At the SevenNet-0 (machine-learned potential) level, the (100) facet of lanthanum nickel borocarbide (I4/mmm) (7.6-Å-thick slab) shows a surface energy σ of 1.2 J/m². At the DFT (PBEsol) level, the (11-20) surface of GaBP2 (P3m1) (7.0 Å film) shows a surface energy σ of 0.6 J/m².